{"formula": "Be4Se5Zn", "sg": "P21", "case": "substitutional lithium on the beryllium site", "xc": "the study of a defect (r²SCAN+rVV10, against HSE06's band edges, with one trapped carrier's self-interaction removed)", "defect formation enthalpy at mid-gap EF under the growth conditions most favourable to the defect [eV]": -0.45}
{"formula": "C4Hf3Ta", "sg": "C2/m", "xc": "r²SCAN", "magnetic moment per atom [Bohr magnetons per atom]": 0.0}
{"formula": "ordered HfGa0.5Al0.5", "sg": "P21/c", "case": "(021) surface plane", "xc": "r²SCAN", "vacuum work function [eV]": 4.5}
{"formula": "B11C12N9", "sg": "P-6m2", "xc": "r²SCAN", "shear modulus [GPa]": 92, "Young's modulus [GPa]": 223}
{"formula": "Br2Ge3I4", "sg": "C2/m", "xc": "r²SCAN+rVV10", "mean atomic volume [A^3/atom]": 34}
{"formula": "Bi2Hg3Sb2", "sg": "R-3m", "xc": "r²SCAN+D4", "decomposition energy ΔEd (compound minus competing phases) [meV/atom]": 40, "total DOS at the Fermi energy [per eV per atom]": 0.29}
{"formula": "Be4NaP3", "sg": "Cmcm", "xc": "r²SCAN", "mean atomic volume [A^3/atom]": 14}
{"formula": "AgS2Sc", "sg": "P3m1", "xc": "r²SCAN", "dE_g/dT near 300 K (fixed lattice, r2SCAN phonons) [meV/K]": -0.259}
{"formula": "BaO4RbTa", "sg": "P4/nmm", "xc": "r²SCAN", "computed smallest valence-to-conduction band separation at the same k-point [eV]": 2.78}
{"formula": "H3Rb3S2Se", "sg": "P21/c", "xc": "HSE", "computed smallest valence-to-conduction band separation at the same k-point [eV]": 4.07, "computed Eg (with SOC) [eV]": 3.98}
{"formula": "BiClSe", "sg": "Pnma", "xc": "r²SCAN", "shear modulus [GPa]": 8, "Young's modulus [GPa]": 20}
{"formula": "4H-InN", "xc": "r²SCAN", "mean atomic volume [A^3/atom]": 16}